Computed values

At the mBJ level, tetragonal SrTi2SnO6 [P4/mmm] (remark: doubtful) shows a me* of 0.80 m0.
According to GGA-PBE, monoclinic LiAsSe2 [C2/m] has a me* of 1.00 m0.
According to GGA-PBEsol, tetragonal Cs2Pb2Cl3Br3 [P-4m2] (pressure: 4 GPa) has a me* of 0.27 m0.
According to GGA-PBEsol, cubic CoSbS [P213] (-1.6% equibiaxial strain in (001)) has a me* of 4.62 m0.
At the r²SCAN level, trigonal Cd2Zn2S3Se [P3m1] shows a me* of 0.16 m0.
At the GGA-PBEsol level, CsAlO2 [Fd-3m] shows a me* of 0.34 m0.
At the r²SCAN level, monoclinic Hf3Ge2SiN8 [Pm] shows a me* of 0.42 m0.
At the revPBE level, tetragonal LaTi2TaO8 [I-4m2] shows a me* of 1.10 m0.
According to r²SCAN, ScInN2 [R3m] has a me* of 0.22 m0.
At the GLLB-SC level, trigonal InAlSb2 [P3m1] shows a me* of 0.06 m0.
According to r²SCAN, cubic ScGe2TaO6 [Fm-3m] (pressure: 1.5 GPa) has a me* of 0.30 m0.
At the r2SCAN+rVV10 level, tetragonal Mg3Zn2Se5 [I4/mmm] (pressure: 20 GPa) shows a me* of 0.29 m0.
According to GGA-PBEsol, GeSi2O6 [C2] (+3% biaxial strain in the (001) plane) has a me* of 0.53 m0.
At the DFT-LDA level, monoclinic NaMg4LaAs4 [P2/m] shows a me* of 0.36 m0.
According to GFN1-xTB (tight binding), W4S5Se3 [Cm] (+1% uniaxial strain along [001], other dimensions held) has a me* of 0.60 m0.
According to GGA-PBEsol, cubic SrTaSbO6 [F-43m] (constrained to the CaTaSbO6 lattice) has a me* of 0.37 m0.
According to DFT-LDA, orthorhombic Ga2AlAs2Sb [Imm2] has a me* of 0.04 m0.
At the GGA-PBEsol level, hexagonal W3MoS8 [P-6m2] shows a me* of 0.53 m0.
At the rVV10 level, KO3Br [R3m] shows a me* of 0.65 m0.
In experiments on SrTiO3 (Pm-3m), the electron mass is 1.3 m_e (density-of-states, degenerate n-type, Schottky barrier tunnelling). According to PBE+SOC, tetragonal SrTiO3 [P4mm] has a me* of 0.53 m0.
At the RPBE level, a sheet of PbSnS2 (+1.5% biaxial strain in its plane) (remark: doubtful) shows a me* of 0.21 m0.
According to PBE+D3(BJ), monoclinic SbSeS [C2/m] has a me* of 0.25 m0.
According to GGA-PBEsol, In4Al3P3As4 [R3m] (-1% biaxial strain in the (0001) plane) has a me* of 0.06 m0.
According to DFT-LDA, monoclinic In4Te2SeS [Pm] (remark: doubtful: the gap is so narrow that the bands may be inverted) has a me* of 0.06 m0.